DFT (LDA) gives VWHf2O8 (space group Cmmm, orthorhombic) (+1% (100) biaxial strain) a net magnetization of 0.2 μB per atom. TPSS predicts that CoRu5 (space group P-6m2, hexagonal) (lattice fixed to that of Ru5Ir) has a net magnetization of 0.2 μB per atom. PBE+U predicts that Mn2V2Ta2O9 (space group P-3c1) has a net magnetization of 0.0 μB per atom. DFT-PBE gives AlGaNi6 (space group P4/mmm, tetragonal) a net magnetization of 0.1 μB per atom.